Simulation summary

crystal	symmetry	case	theory	result
Fe2CoIr6	P-31m, #162	+1.5% (0001) biaxial strain	DFT-PBEsol	unit-cell edge length a 4.694 Å; c-axis length 6.335 Å; calculated density 18.19 g/cc; average nearest-neighbor distance 2.568 Å; shortest Ir–neighbor distance in the first coordination shell 2.568 Å; longest center-to-vertex distance in the Ir coordination polyhedron 2.750 Å
CdZn4S4Se	R3m, #160	-	DFT (r2SCAN)	unit-cell edge length a 3.891 Å; c-axis length 48.54 Å; calculated density 4.548 g/cc; average nearest-neighbor distance 2.370 Å